Computed values

## bare Pnma-NiSi(010) (shortest cell edge along b), I atom (bonded to Ti, and to Ni of the surface; one of 2 alike) of intact adsorbed TiI4, coverage = 0.89/nm2
r²SCAN on r²SCAN+rVV10 geometries results
remark: the thin slab distorts; the surface is metastable, as it has a lower form; partly dissociated, with a bond stretched by over 18%; at best metastable, as a reacted form is lower
Bader charge on I in the ground state: -0.43 e
I Bader charge (core-hole state, incl. hole charge): 0.01 e
number of electrons gained by the adsorbate on core-hole formation from Bader analysis, which overestimates the charge transfer: 0.75
difference between the highest and lowest initial-state I 3d5/2 shifts of like atoms: 0.21 eV